DFT results

compound, space group, theory, ΔE (vs. P-4m2 phase) [meV atom⁻¹]
wolframite-type ScTaO4, P2/c, DFT-r2SCAN, -146.9